Relaxed structures from a DFT study of these cases:
- an O vacancy with added NH near the interface of nitrided SiO2 on the polar faces of 4H-SiC
- an O vacancy near the interface of nitrided SiO2 on the polar faces of 4H-SiC

They can include metastable forms and reference structures, such as a clean host or a free molecule. Learned potentials proposed many of the starting structures, and made any amorphous part.

A periodic cell (C83H4N14O61Si122, charge +2), relaxed in HSE06:
284
Lattice="11.0972 0 0 -0.4268 11.089 0 -0.4669 -0.38 26.8402" pbc="T T T"
C 8.001 0.703 0.562
C 2.042 2.064 0.735
C 3.298 7.294 0.704
C 0.216 7.946 0.694
C 10.141 2.941 0.823
C 6.348 6.52 0.767
C 1.225 5.061 0.893
N 8.383 8.79 0.917
N 5.415 9.571 0.897
N 10.554 10.973 0.928
N 5.017 1.383 0.954
N 7.106 3.613 1.002
N 4.204 4.288 1.006
N 9.258 5.826 1.038
N 2.459 10.253 0.971
Si 9.74 1.137 1.325
Si 5.035 7.858 1.297
Si 2 8.553 1.343
Si 10.056 9.29 1.31
Si 7.114 10.013 1.27
Si 1.587 0.329 1.377
Si 6.693 1.907 1.365
Si 3.769 2.593 1.382
Si 0.776 3.334 1.444
Si 8.787 4.139 1.449
Si 2.956 5.521 1.444
Si 8.057 7.08 1.42
Si 4.148 10.763 1.381
Si 5.853 4.783 1.455
Si -0.151 6.252 1.484
C 9.692 1.139 3.235
C 4.999 7.778 3.217
C 1.998 8.503 3.247
C 10.134 9.244 3.231
C 7.137 10.036 3.204
C 1.585 0.386 3.272
C 6.718 1.863 3.263
C 3.719 2.598 3.283
C 0.754 3.339 3.317
C 8.841 4.092 3.322
C 5.863 4.834 3.327
C 2.889 5.57 3.317
C -0.112 6.292 3.341
C 7.987 7.061 3.299
C 4.148 10.741 3.271
Si 6.283 0.146 3.883
Si 3.293 0.877 3.902
Si 0.307 1.611 3.897
Si 8.415 2.358 3.898
Si 5.43 3.095 3.908
Si 2.46 3.836 3.926
Si 10.556 4.566 3.934
Si 7.566 5.332 3.931
Si 4.588 6.07 3.915
Si 1.598 6.793 3.917
Si 9.698 7.543 3.913
Si 6.705 8.304 3.862
Si 3.716 9.012 3.867
Si 0.73 9.748 3.881
Si 8.846 10.494 3.853
C 6.279 0.145 5.789
C 3.294 0.884 5.804
C 0.305 1.617 5.8
C 8.416 2.358 5.8
C 5.428 3.1 5.806
C 2.45 3.843 5.821
C 10.556 4.575 5.824
C 7.565 5.328 5.82
C 4.58 6.071 5.811
C 1.593 6.802 5.816
C 9.697 7.542 5.808
C 6.699 8.289 5.774
C 3.716 9.014 5.78
C 0.734 9.752 5.789
C 8.842 10.492 5.768
Si 1.589 0.387 6.406
Si 9.695 1.123 6.399
Si 6.707 1.867 6.404
Si 3.724 2.606 6.421
Si 0.741 3.342 6.415
Si 8.842 4.086 6.41
Si 5.855 4.832 6.411
Si 2.874 5.572 6.421
Si -0.118 6.309 6.413
Si 7.983 7.058 6.405
Si 4.999 7.794 6.405
Si 2.014 8.528 6.414
Si 10.122 9.268 6.4
Si 7.131 10.005 6.392
Si 4.145 10.738 6.405
C 1.591 0.393 8.308
C 9.696 1.125 8.299
C 6.702 1.875 8.299
C 3.719 2.611 8.328
C 0.74 3.346 8.318
C 8.84 4.091 8.304
C 5.849 4.833 8.308
C 2.867 5.572 8.324
C -0.12 6.311 8.312
C 7.981 7.058 8.305
C 4.993 7.79 8.305
C 2.011 8.533 8.322
C 10.122 9.271 8.299
C 7.125 10.003 8.291
C 4.139 10.74 8.315
Si -0.108 -0.101 8.919
Si 7.977 0.638 8.902
Si 5.002 1.374 8.925
Si 2.014 2.106 8.933
Si 10.121 2.854 8.895
Si 7.128 3.601 8.909
Si 4.15 4.34 8.931
Si 1.158 5.08 8.919
Si 9.265 5.824 8.908
Si 6.272 6.562 8.922
Si 3.29 7.301 8.932
Si 0.299 8.04 8.924
Si 8.413 8.787 8.915
Si 5.419 9.507 8.928
Si 2.432 10.256 8.953
C -0.1 -0.096 10.818
C 7.97 0.642 10.789
C 5.004 1.374 10.834
C 10.119 2.854 10.796
C 7.128 3.609 10.81
C 4.152 4.345 10.849
C 1.153 5.08 10.844
C 9.266 5.826 10.815
C 6.27 6.563 10.824
C 3.28 7.303 10.846
C 0.289 8.045 10.835
C 8.412 8.797 10.813
C 5.404 9.498 10.834
C 2.015 2.108 10.867
C 2.421 10.259 10.881
Si 9.687 1.111 11.368
Si 6.715 1.885 11.425
Si 3.74 2.607 11.419
Si 0.719 3.339 11.374
Si 8.839 4.091 11.369
Si 2.869 5.586 11.426
Si -0.132 6.331 11.42
Si 7.979 7.075 11.407
Si 10.114 9.292 11.445
Si 7.108 10.012 11.42
Si 1.571 0.392 11.538
Si 5.87 4.846 11.453
Si 4.989 7.773 11.476
Si 1.986 8.523 11.472
Si 4.143 10.738 11.462
C 9.671 1.107 13.193
C 6.714 1.91 13.309
C 8.856 4.081 13.292
C 7.982 7.085 13.274
C 7.085 10.014 13.302
C 3.751 2.616 13.359
C 0.718 3.349 13.395
C 5.905 4.857 13.368
C 2.863 5.568 13.386
C -0.141 6.349 13.392
C 4.965 7.747 13.404
C 1.97 8.498 13.357
C 10.11 9.323 13.35
C 4.139 10.741 13.359
C 1.56 0.421 13.555
Si 2.457 3.833 13.613
Si 10.533 4.622 13.658
Si 6.278 0.186 13.942
Si 8.452 2.332 13.884
Si 7.632 5.374 13.893
Si 9.634 7.638 13.936
Si 3.684 9.007 13.927
Si 8.772 10.517 13.893
Si 3.333 0.891 14.035
Si 0.136 1.629 14.04
Si 5.49 3.158 13.996
Si 6.685 8.29 13.954
Si 4.594 6.005 14.054
Si 1.574 6.774 14.066
Si 0.705 9.726 14.077
H 6.71 8.281 15.433
O 7.979 5.432 15.489
O 3.473 8.97 15.543
O 8.573 10.586 15.537
O 3.715 1.027 15.629
N 8.841 2.094 15.557
N 9.498 7.753 15.643
N 6.402 0.482 15.666
C 10.331 2.061 15.742
N 5.446 3.139 15.738
O 4.549 5.673 15.674
N 1.661 6.784 15.822
N 0.719 9.395 15.807
H 10.66 3.05 16.078
Si 8.047 0.689 16.194
Si 5.147 1.505 16.299
Si 2.13 8.436 16.282
Si 9.04 6.267 16.383
O 10.454 5.377 16.493
H 10.611 1.382 16.55
Si 5.042 4.513 16.739
Si 10.459 8.746 16.695
Si 0.644 6.218 17.142
O 6.152 5.199 17.688
O -0.004 7.606 17.67
O 7.999 0.754 17.768
O 3.948 3.915 17.81
O 8.342 6.631 17.752
O 2.561 8.396 17.799
O 9.791 9.649 17.845
O 4.992 1.547 17.902
Si 6.958 6.323 18.529
O 1.15 5.61 18.568
O 6.103 7.688 18.66
O 0.348 0.585 18.796
Si 4.037 2.577 18.756
O 2.571 1.928 18.914
Si 10.062 10.431 19.241
Si 7.677 0.34 19.292
O 6.068 10.317 19.328
Si 2.508 8.808 19.352
O 2.146 10.379 19.393
Si 1.78 0.694 19.562
Si 5.6 8.805 19.73
O 9.059 -0.279 19.811
O 7.476 5.773 19.937
O 4.006 8.681 19.912
Si 0.704 6.329 20.021
O 1.457 7.785 20.047
O 7.463 1.708 20.109
O 10.169 6.17 20.113
O 4.63 2.796 20.223
O -0.314 9.786 20.569
Si 8.838 5.478 20.769
O 8.961 3.854 20.858
O 1.452 0.852 21.147
O 6.25 8.428 21.144
Si 7.945 2.676 21.332
O 1.22 5.637 21.39
Si 5.148 2.603 21.748
Si 0.248 10.674 21.838
O 6.573 3.363 21.868
O 5.456 1.063 22.158
O 8.594 6.096 22.226
O 7.636 10.39 22.168
O 8.656 1.806 22.495
Si 6.633 9.182 22.507
O 10.553 0.049 22.757
O 4.02 3.115 22.762
O 1.298 9.923 22.809
Si 8.996 0.307 23.006
Si 1.318 5.764 23.001
O 5.341 9.8 23.242
O 7.356 8.129 23.444
Si 5.311 0.224 23.538
O 1.866 4.355 23.532
Si 7.754 6.581 23.5
O 2.358 6.91 23.456
O 6.425 5.679 23.694
O -0.068 6.098 23.75
O 3.756 0.211 23.891
Si 3.213 3.653 24.044
Si 2.065 10.358 24.176
O 8.654 0.005 24.575
O 4.602 7.304 24.687
O 6.174 0.85 24.777
O 4.219 4.671 24.792
Si 5.313 5.854 24.841
O 8.667 6.526 24.811
Si 3.008 7.515 24.796
O 2.582 9.047 24.939
O 1.538 0.135 25.143
O 2.668 2.536 25.08
Si 10.152 6.043 25.108
O -0.031 2.161 25.235
O 8.297 2.357 25.367
Si 7.63 0.857 25.515
O 10.001 4.468 25.498
Si 1.447 1.656 25.692
Si 9.755 2.909 25.84
O 2.558 6.711 26.143
O -0.279 7.135 26.146
O 6.123 5.873 26.233
H 0.797 4.685 26.643

A periodic cell (C83H4N14O61Si122, charge +1, net moment 1 μB), relaxed in HSE06:
284
Lattice="11.0972 0 0 -0.4268 11.089 0 -0.4669 -0.38 26.8402" pbc="T T T"
C 7.991 0.701 0.56
C 2.031 2.062 0.732
C 3.287 7.293 0.704
C 0.205 7.944 0.693
C 10.131 2.94 0.821
C 6.337 6.519 0.766
C 1.214 5.06 0.889
N 8.373 8.788 0.914
N 5.404 9.569 0.894
N 10.544 10.971 0.924
N 5.006 1.381 0.951
N 7.095 3.611 0.998
N 4.193 4.287 1.002
N 9.248 5.825 1.034
N 2.448 10.251 0.967
Si 9.73 1.135 1.327
Si 5.024 7.856 1.301
Si 1.99 8.551 1.346
Si 10.046 9.288 1.313
Si 7.103 10.01 1.273
Si 1.576 0.327 1.378
Si 6.682 1.905 1.366
Si 3.759 2.592 1.384
Si 0.766 3.333 1.445
Si 2.944 5.519 1.444
Si 8.046 7.078 1.421
Si 4.137 10.761 1.382
Si 8.776 4.137 1.451
Si 5.841 4.781 1.456
Si -0.162 6.25 1.485
C 9.681 1.137 3.232
C 4.988 7.776 3.215
C 1.987 8.5 3.245
C 10.123 9.241 3.229
C 7.126 10.033 3.201
C 1.575 0.384 3.269
C 6.707 1.861 3.26
C 3.708 2.596 3.279
C 0.743 3.337 3.314
C 8.83 4.09 3.32
C 5.852 4.832 3.324
C 2.878 5.568 3.314
C -0.122 6.29 3.338
C 7.976 7.059 3.297
C 4.137 10.738 3.268
Si 6.272 0.144 3.885
Si 3.282 0.875 3.904
Si 0.297 1.609 3.9
Si 8.404 2.356 3.901
Si 5.419 3.093 3.91
Si 2.449 3.834 3.928
Si 10.545 4.563 3.937
Si 7.555 5.33 3.933
Si 4.577 6.067 3.917
Si 1.587 6.791 3.921
Si 9.688 7.54 3.916
Si 6.694 8.301 3.865
Si 3.705 9.01 3.871
Si 0.719 9.745 3.885
Si 8.835 10.492 3.856
C 6.267 0.142 5.786
C 3.283 0.881 5.801
C 0.295 1.615 5.796
C 8.406 2.355 5.796
C 5.417 3.098 5.802
C 2.439 3.841 5.817
C 10.546 4.572 5.821
C 7.554 5.325 5.817
C 4.568 6.068 5.808
C 1.582 6.799 5.814
C 9.686 7.539 5.806
C 6.688 8.286 5.771
C 3.704 9.011 5.779
C 0.723 9.749 5.787
C 8.831 10.489 5.766
Si 1.578 0.385 6.411
Si 9.685 1.12 6.402
Si 6.695 1.865 6.406
Si 3.712 2.604 6.426
Si 0.731 3.34 6.422
Si 8.831 4.084 6.414
Si 5.842 4.829 6.417
Si 2.863 5.569 6.428
Si -0.128 6.306 6.42
Si 7.972 7.055 6.41
Si 4.987 7.791 6.411
Si 2.003 8.525 6.421
Si 10.112 9.264 6.405
Si 7.12 10.002 6.395
Si 4.133 10.735 6.41
C 1.581 0.39 8.304
C 9.685 1.121 8.293
C 6.69 1.871 8.293
C 3.708 2.609 8.321
C 0.731 3.344 8.313
C 8.828 4.089 8.299
C 5.836 4.83 8.305
C 2.857 5.568 8.32
C -0.131 6.307 8.309
C 7.97 7.054 8.303
C 4.981 7.786 8.303
C 1.999 8.529 8.322
C 10.112 9.266 8.298
C 7.114 9.999 8.287
C 4.127 10.736 8.311
Si -0.118 -0.103 8.922
Si 7.966 0.635 8.901
Si 4.987 1.373 8.93
Si 2.004 2.105 8.944
Si 10.113 2.853 8.9
Si 7.116 3.598 8.91
Si 4.136 4.337 8.945
Si 1.15 5.076 8.934
Si 9.256 5.82 8.913
Si 6.26 6.557 8.926
Si 3.278 7.294 8.945
Si 0.288 8.033 8.933
Si 8.402 8.783 8.918
Si 5.406 9.504 8.93
Si 2.42 10.253 8.958
C -0.11 -0.1 10.816
C 7.957 0.638 10.782
C 4.985 1.374 10.825
C 10.115 2.854 10.784
C 7.116 3.605 10.803
C 4.138 4.341 10.849
C 1.145 5.079 10.84
C 9.256 5.823 10.813
C 6.26 6.559 10.822
C 3.267 7.291 10.847
C 0.276 8.036 10.841
C 8.401 8.793 10.813
C 5.394 9.495 10.831
C 2.007 2.105 10.857
C 2.409 10.254 10.88
Si 9.678 1.115 11.355
Si 6.693 1.881 11.412
Si 0.722 3.341 11.407
Si 8.831 4.084 11.365
Si -0.139 6.314 11.437
Si 7.969 7.069 11.409
Si 10.106 9.288 11.448
Si 7.097 10.009 11.418
Si 1.563 0.4 11.539
Si 3.72 2.611 11.46
Si 5.852 4.84 11.453
Si 2.855 5.569 11.476
Si 4.972 7.768 11.474
Si 1.978 8.514 11.475
Si 4.131 10.741 11.46
C 9.655 1.104 13.18
C 6.694 1.902 13.296
C 3.736 2.618 13.341
C 0.722 3.344 13.319
C 8.836 4.076 13.275
C 7.974 7.079 13.275
C 7.078 10.011 13.302
C 5.891 4.853 13.365
C 2.852 5.553 13.379
C -0.156 6.321 13.408
C 4.957 7.746 13.398
C 1.956 8.497 13.359
C 10.1 9.318 13.353
C 4.129 10.737 13.356
C 1.547 0.429 13.557
Si 10.532 4.565 13.691
Si 8.427 2.331 13.831
Si 6.266 0.182 13.933
Si 7.618 5.363 13.886
Si 9.634 7.623 13.935
Si 6.674 8.284 13.947
Si 3.673 9.004 13.919
Si 8.766 10.519 13.885
Si 3.331 0.913 14.023
Si 0.124 1.683 14.008
Si 5.45 3.147 13.975
Si 2.435 3.818 13.953
Si 4.562 6 14.039
Si 1.579 6.751 14.058
Si 0.698 9.735 14.075
H 2.352 3.765 15.437
H 6.702 8.28 15.427
N 8.849 2.109 15.528
O 7.979 5.424 15.485
O 3.47 8.964 15.539
O 8.561 10.61 15.533
O 3.712 1.007 15.629
C 10.254 2.142 15.619
N 9.493 7.751 15.645
N 6.401 0.493 15.663
N 5.437 3.141 15.73
O 4.564 5.692 15.672
N 1.652 6.787 15.825
N 0.713 9.398 15.808
Si 8.036 0.699 16.193
Si 5.132 1.511 16.287
Si 2.123 8.434 16.27
Si 9.038 6.262 16.378
O 10.443 5.374 16.519
H 10.658 2.173 16.628
Si 5.031 4.517 16.721
Si -0.636 8.74 16.691
Si 0.64 6.215 17.135
O 6.147 5.192 17.685
O 8.333 6.633 17.746
O -0.004 7.607 17.678
O 8.001 0.795 17.767
O 3.953 3.927 17.82
O 2.557 8.411 17.793
O 9.785 9.647 17.842
O 4.987 1.549 17.897
Si 6.948 6.321 18.513
O 1.149 5.615 18.572
Si 4.037 2.584 18.747
O 6.095 7.688 18.653
O 0.344 0.595 18.793
O 2.569 1.939 18.922
Si 10.058 10.438 19.225
Si 7.675 0.353 19.282
Si 2.504 8.817 19.341
O 6.073 10.322 19.312
O 2.14 10.388 19.401
Si 1.775 0.704 19.558
Si 5.597 8.811 19.714
O 9.057 -0.263 19.802
O 7.466 5.78 19.931
O 4.003 8.696 19.906
Si 0.698 6.341 20.009
O 1.458 7.795 20.05
O 7.452 1.712 20.114
O 10.162 6.181 20.114
O 4.63 2.795 20.221
O -0.325 9.794 20.562
Si 8.829 5.487 20.758
O 8.951 3.861 20.855
O 1.441 0.861 21.145
O 6.245 8.438 21.133
Si 7.938 2.683 21.331
O 1.208 5.647 21.386
Si 5.142 2.604 21.742
Si 0.239 10.679 21.827
O 6.566 3.365 21.874
O 5.451 1.065 22.157
O 8.583 6.098 22.221
O 7.629 10.398 22.163
O 8.653 1.814 22.494
Si 6.626 9.188 22.497
O 10.546 0.051 22.755
O 4.013 3.113 22.76
O 1.288 9.928 22.802
Si 8.99 0.313 23.003
Si 1.306 5.767 22.994
O 5.335 9.802 23.238
O 7.349 8.133 23.434
Si 5.304 0.225 23.535
O 1.858 4.358 23.521
Si 7.744 6.585 23.493
O 2.344 6.913 23.455
O 6.414 5.686 23.69
O -0.079 6.097 23.748
O 3.749 0.211 23.887
Si 3.203 3.655 24.037
Si 2.055 10.361 24.169
O 8.645 0.007 24.571
O 4.59 7.307 24.681
O 6.166 0.848 24.776
O 4.208 4.675 24.785
Si 5.301 5.858 24.838
O 8.657 6.529 24.804
Si 2.996 7.518 24.794
O 2.57 9.05 24.932
O 1.528 0.139 25.135
O 2.656 2.54 25.074
Si 10.14 6.042 25.106
O -0.041 2.164 25.233
O 8.287 2.355 25.364
Si 7.621 0.855 25.516
O 9.986 4.468 25.492
Si 1.437 1.658 25.692
Si 9.744 2.909 25.841
O 2.549 6.714 26.14
O -0.291 7.135 26.143
O 6.11 5.877 26.229
H 0.786 4.684 26.64

A periodic cell (C83H4N14O61Si122, charge +1, net moment 1 μB), relaxed in HSE06:
284
Lattice="11.0972 0 0 -0.4268 11.089 0 -0.4669 -0.38 26.8402" pbc="T T T"
C 8 0.703 0.562
C 2.041 2.064 0.735
C 3.298 7.294 0.705
C 0.215 7.946 0.694
C 10.141 2.941 0.823
C 6.347 6.521 0.768
C 1.224 5.061 0.892
N 8.383 8.79 0.916
N 5.414 9.571 0.896
N 10.554 10.973 0.927
N 5.016 1.383 0.953
N 7.106 3.613 1
N 4.203 4.289 1.005
N 9.258 5.827 1.036
N 2.458 10.254 0.969
Si 9.74 1.137 1.329
Si 5.035 7.858 1.302
Si 2 8.553 1.347
Si 10.056 9.29 1.314
Si 7.113 10.012 1.274
Si 1.587 0.329 1.38
Si 6.693 1.907 1.368
Si 3.769 2.594 1.386
Si 0.776 3.334 1.447
Si 2.955 5.521 1.447
Si 8.056 7.08 1.423
Si 4.147 10.763 1.384
Si 8.786 4.139 1.453
Si 5.852 4.783 1.458
Si -0.151 6.252 1.487
C 9.692 1.14 3.234
C 4.999 7.778 3.217
C 1.997 8.503 3.247
C 10.134 9.244 3.231
C 7.136 10.036 3.203
C 1.585 0.387 3.271
C 6.717 1.863 3.263
C 3.718 2.598 3.282
C 0.754 3.339 3.317
C 8.84 4.093 3.322
C 5.863 4.834 3.326
C 2.888 5.57 3.317
C -0.112 6.292 3.34
C 7.986 7.061 3.299
C 4.147 10.741 3.27
Si 6.282 0.146 3.887
Si 3.292 0.878 3.907
Si 0.307 1.611 3.902
Si 8.414 2.358 3.902
Si 5.429 3.095 3.912
Si 2.46 3.836 3.931
Si 10.555 4.566 3.939
Si 7.565 5.332 3.935
Si 4.587 6.069 3.92
Si 1.597 6.793 3.922
Si 9.698 7.543 3.918
Si 6.705 8.304 3.867
Si 3.715 9.013 3.872
Si 0.73 9.748 3.886
Si 8.845 10.494 3.857
C 6.278 0.145 5.787
C 3.293 0.884 5.804
C 0.305 1.618 5.799
C 8.416 2.358 5.798
C 5.427 3.101 5.805
C 2.449 3.843 5.82
C 10.556 4.575 5.824
C 7.564 5.328 5.819
C 4.578 6.071 5.81
C 1.593 6.802 5.816
C 9.697 7.542 5.808
C 6.698 8.289 5.773
C 3.715 9.014 5.78
C 0.733 9.753 5.789
C 8.841 10.492 5.767
Si 1.589 0.388 6.414
Si 9.695 1.123 6.404
Si 6.706 1.868 6.409
Si 3.722 2.607 6.43
Si 0.741 3.343 6.425
Si 8.841 4.087 6.416
Si 5.853 4.832 6.419
Si 2.873 5.572 6.43
Si -0.117 6.308 6.421
Si 7.982 7.058 6.411
Si 4.997 7.794 6.412
Si 2.014 8.528 6.421
Si 10.122 9.268 6.406
Si 7.13 10.005 6.397
Si 4.143 10.738 6.411
C 1.591 0.395 8.308
C 9.695 1.125 8.296
C 6.701 1.875 8.295
C 3.718 2.612 8.327
C 0.74 3.347 8.317
C 8.838 4.092 8.302
C 5.846 4.833 8.307
C 2.866 5.571 8.323
C -0.12 6.311 8.312
C 7.98 7.058 8.304
C 4.992 7.79 8.304
C 2.01 8.533 8.322
C 10.122 9.271 8.298
C 7.125 10.003 8.289
C 4.138 10.74 8.312
Si -0.108 -0.099 8.925
Si 7.977 0.639 8.905
Si 4.999 1.376 8.934
Si 2.013 2.11 8.95
Si 10.122 2.855 8.904
Si 7.126 3.601 8.913
Si 4.146 4.34 8.947
Si 1.16 5.078 8.936
Si 9.265 5.823 8.914
Si 6.27 6.561 8.927
Si 3.288 7.298 8.945
Si 0.299 8.039 8.93
Si 8.412 8.786 8.919
Si 5.417 9.508 8.931
Si 2.431 10.257 8.959
C -0.1 -0.095 10.818
C 7.969 0.642 10.786
C 4.998 1.378 10.829
C 10.123 2.856 10.789
C 7.125 3.609 10.806
C 1.155 5.081 10.846
C 9.266 5.826 10.813
C 6.269 6.562 10.824
C 3.277 7.296 10.846
C 0.289 8.046 10.835
C 8.412 8.796 10.813
C 5.404 9.498 10.832
C 2.013 2.111 10.869
C 4.149 4.345 10.851
C 2.421 10.259 10.88
Si 9.688 1.118 11.367
Si 6.708 1.885 11.423
Si 0.726 3.344 11.419
Si 8.838 4.085 11.366
Si -0.127 6.327 11.425
Si 7.978 7.073 11.409
Si 10.116 9.293 11.447
Si 7.107 10.013 11.42
Si 1.574 0.401 11.542
Si 3.731 2.615 11.461
Si 5.861 4.843 11.456
Si 2.866 5.573 11.475
Si 4.983 7.772 11.476
Si 1.99 8.519 11.474
Si 4.143 10.745 11.461
C 9.67 1.106 13.191
C 6.715 1.909 13.306
C 3.752 2.615 13.342
C 8.846 4.083 13.281
C 7.983 7.084 13.274
C 7.087 10.014 13.3
C 0.709 3.349 13.361
C 5.899 4.856 13.368
C 2.864 5.561 13.379
C -0.14 6.344 13.392
C 4.967 7.749 13.4
C 1.969 8.5 13.358
C 10.111 9.321 13.35
C 4.141 10.74 13.356
C 1.562 0.426 13.553
Si 10.538 4.603 13.633
Si 6.278 0.188 13.935
Si 8.452 2.335 13.875
Si 2.449 3.82 13.935
Si 7.626 5.369 13.888
Si 9.641 7.631 13.931
Si 6.684 8.289 13.948
Si 3.685 9.009 13.92
Si 8.775 10.519 13.888
Si 3.343 0.912 14.028
Si 0.14 1.652 14.029
Si 5.466 3.148 13.982
Si 4.573 6.004 14.044
Si 1.592 6.758 14.057
Si 0.71 9.734 14.072
H 6.713 8.284 15.427
O 7.982 5.429 15.486
O 3.478 8.967 15.539
O 8.574 10.587 15.535
O 3.718 1.006 15.632
N 8.844 2.098 15.551
N 9.505 7.749 15.642
N 6.404 0.485 15.663
C 10.339 2.06 15.736
N 5.442 3.139 15.734
O 4.57 5.693 15.676
N 1.66 6.79 15.822
N 0.721 9.401 15.807
H 10.672 3.045 16.075
Si 8.05 0.695 16.181
Si 5.143 1.506 16.289
Si 2.131 8.437 16.27
Si 9.044 6.263 16.377
H 10.614 1.375 16.54
O 10.451 5.375 16.512
Si 5.034 4.514 16.724
Si -0.631 8.741 16.689
Si 0.649 6.217 17.133
O 6.15 5.19 17.688
O 8.339 6.632 17.747
O 0.003 7.606 17.674
O 8.007 0.754 17.761
O 3.954 3.923 17.82
O 2.564 8.409 17.793
O 9.796 9.644 17.846
O 4.993 1.546 17.899
Si 6.955 6.316 18.515
O 1.155 5.613 18.569
Si 4.04 2.579 18.746
O 6.101 7.683 18.659
O 0.347 0.586 18.802
O 2.573 1.932 18.921
Si 10.062 10.428 19.235
Si 7.681 0.339 19.278
Si 2.51 8.812 19.342
O 6.072 10.316 19.324
O 2.146 10.383 19.403
Si 1.781 0.698 19.561
Si 5.601 8.804 19.721
O 9.06 -0.279 19.809
O 7.475 5.774 19.931
O 4.007 8.685 19.91
Si 0.705 6.335 20.009
O 1.462 7.791 20.048
O 7.464 1.704 20.105
O 10.17 6.174 20.114
O 4.631 2.79 20.221
O -0.318 9.786 20.57
Si 8.837 5.479 20.758
O 8.961 3.854 20.852
O 1.45 0.856 21.149
O 6.247 8.429 21.141
Si 7.946 2.674 21.323
O 1.217 5.644 21.386
Si 5.149 2.6 21.74
Si 0.247 10.675 21.833
O 6.575 3.358 21.866
O 5.458 1.061 22.158
O 8.591 6.09 22.222
O 7.638 10.388 22.168
O 8.658 1.806 22.49
Si 6.632 9.181 22.502
O 10.554 0.049 22.759
O 4.025 3.111 22.762
O 1.297 9.925 22.808
Si 8.997 0.308 23.004
Si 1.317 5.766 22.994
O 5.345 9.799 23.245
O 7.355 8.125 23.438
Si 5.313 0.224 23.537
O 1.869 4.357 23.521
Si 7.754 6.577 23.494
O 2.355 6.911 23.456
O 6.425 5.677 23.694
O -0.067 6.096 23.75
O 3.759 0.21 23.89
Si 3.213 3.653 24.038
Si 2.065 10.36 24.174
O 8.653 0.007 24.573
O 4.6 7.304 24.68
O 6.175 0.85 24.777
O 4.217 4.673 24.789
Si 5.311 5.855 24.84
O 8.667 6.525 24.805
Si 3.007 7.516 24.795
O 2.582 9.048 24.936
O 1.539 0.137 25.14
O 2.665 2.538 25.075
Si 10.152 6.042 25.107
O -0.032 2.162 25.235
O 8.298 2.357 25.366
Si 7.63 0.856 25.517
O 10 4.467 25.495
Si 1.447 1.657 25.694
Si 9.755 2.909 25.843
O 2.56 6.713 26.142
O -0.281 7.136 26.144
O 6.12 5.876 26.232
H 0.797 4.685 26.643
